DFT results

## free-standing rutile (P42/mnm) TiO2(001) slab with 3 cation layers, clean slab with symmetry constraints
LDA on r²SCAN+rVV10 geometries results
remark: not checked against measurements; these methods wrongly put other TiO2 phases below rutile; keeps its phase only while its symmetry is held
relative energy E_rel (bulk P42/mnm rutile = 0): 2036.2 meV per cation